First-principles data

According to r2SCAN, Cs3LiSn4 (P-1) has a net spin moment of 0.00 μB per atom.
According to r2SCAN, B4 Si1 V4 (Immm, orthorhombic) has a net spin moment of 0.18 μB per atom.
According to r2SCAN, LiZnPS4 (I-4) has a net spin moment of 0.00 μB per atom.
At the r2SCAN level, MgTa2O6 (Cmmm) shows a net spin moment of 0.00 μB per atom.
According to PBE, glaserite-type K3YV2O8 has a net spin moment of 0.00 μB per atom.
At the PBE+U level, Fe1 Ni1 O5 P1 (C2/c, monoclinic) shows a net spin moment of 0.00 μB per atom.
According to r2SCAN, Gd1 H4 Rh5 (Cccm, orthorhombic) has a net spin moment of 0.71 μB per atom.
According to r2SCAN+rVV10, potassium tetraiodozincate (K2ZnI4) (Cmcm, orthorhombic) has a net spin moment of 0.00 μB per atom.